Calculated properties

r²SCAN+rVV10 predicts that (ClO2F)(ClO3F) in P212121 has a magnetic moment of 0.00 μB/atom.
DFT (PBEsol) gives a (11-1)-oriented surface of CoMo in P2_1/m, No. 11 a surface energy of 3.05 J/m2.